First-principles data

Calculations on C4Cl4S3 (P-1) (at 4.5 GPa) with HSE06+D3(BJ) yield a calculated smallest direct gap of 2.805 eV and a hole mass (harmonic mean over directions) of 3.661 m_e.
Calculations on Sb4 Se7 Si1 (P-3m1, No. 164) with r²SCAN+rVV10 yield an elastic constant C33 of 42.41 GPa, an elastic constant C44 of 21.69 GPa and a Poisson's ratio (Hill average) of 0.233.
Calculations on Hf1 Mg1 O6 Sc2 (R3, No. 146) with GGA-PBEsol (remark: without LO-TO splitting) yield a highest zone-center phonon of 669 cm-1.
Calculations on a sheet of Sn3S4Se2 with r²SCAN yield a lattice constant a of 3.729 Å, a lattice constant b of 19.33 Å, a mean distance to the nearest neighbour of 2.600 Å, a height between the outermost atoms of 3.243 Å, a shortest distance from Sn to its first shell of neighbours of 2.562 Å and a longest distance from Sn to its first shell of neighbours of 2.702 Å.
With r²SCAN, we obtain for Ag1 Cu1 Se1 (P6₃/mmc, No. 194) a density of states within about 0.2 eV of the Fermi level of 0.045 states/eV per atom.
With r²SCAN, we obtain for Cd1 F6 Hf1 (P4/mmm, No. 123) (biaxial ε_∥ = -0.75%, (001) plane) (remark: doubtful: differences from other cells or methods may come from unequal k-meshes, smearings or other settings) a reflectance at 589 nm of 2.608 %, a refractive index at 589 nm of 1.385 and an extinction coefficient at 589 nm of 0.002.
Calculations on Mn3O (P6322) with r²SCAN (remark: not the ground state) yield a calculated band gap of 0.00 eV.
With r²SCAN, we obtain for Hf1 Ir3 Ta2 Zn6 (Cmm2, No. 35) a volume of 15.2 Å³/atom.
With HSE, we obtain for MgAlInSiO6 (R3) an electron effective mass of 0.37 m_e.
With r²SCAN, we obtain for Ac2 H4 O1 (R-3m, No. 166) an elastic Debye temperature of 281.1 K.
Calculations on Cu1 Pd2 Sn1 (Fm-3m, No. 225) with GGA-PBEsol yield a formation energy of -0.42 eV/atom.
With GGA-PBEsol, we obtain for Co4 Ge1 Sc5 (P4/mmm, No. 123) a shear modulus (Hill average) of 48.84 GPa, a Young's modulus (Hill average) of 128.2 GPa, an elastic constant C11 of 177.2 GPa, an elastic constant C12 of 69.29 GPa, an elastic constant C13 of 93.40 GPa and an elastic constant C33 of 161.9 GPa.